DFT results

- O_N substitution in the TiN(001)/amorphous ZrO₂/TiN(001) sandwich, 4.2 angstrom beneath interface no. 1 within the electrode, bonding partners 6 Ti, 8.6×10¹³ per square centimetre: HSE06 (remark: one site in one model; far spins add noise; not checked against measurements) formation energy at the Fermi energy of the electrode, using O₂ and N₂ molecules as chemical potential references -1.66 eV
- F on O's site in a stack of amorphous HfO2 between TiN(001) electrodes with 5.2 more O per nm², 9.5 Å from the electrode's outer plane at interface 1, in the amorphous HfO2, at a site bonded to 4 Hf, 8.6×10¹³ per cm²: r2SCAN (remark: one site in one model; includes a wider rearrangement of the stack; not checked against measurements) formation energy at the Fermi energy of the electrode, using F₂ and O₂ molecules as chemical potential references -0.51 eV
- interstitial-type H defect in an electrode/dielectric/electrode stack of Mo(110) and amorphous Al₂O₃, 9.0 Å from the electrode's outer plane at interface 2, in the amorphous Al₂O₃, 8.9×10¹³ per cm²: HSE06 (remark: one site in one model; a lone defect's would differ; only one void was searched; not checked against measurements) formation energy with EF at the electrode Fermi level, relative to H₂ molecules 0.20 eV
- Cl_O in orthorhombic Hf₀.₅Zr₀.₅O₂ between TiN(111) electrodes with 5.6 extra O per nm², 1.6 Å from the outermost electrode layer at interface 2, site with 3 Ti + 1 Zr nearest neighbours, areal density 6.3×10¹³ cm⁻²: LAK (remark: one site in one model; not checked against measurements) formation energy at the Fermi energy of the electrode, using Cl₂ and O₂ molecules as chemical potential references 4.68 eV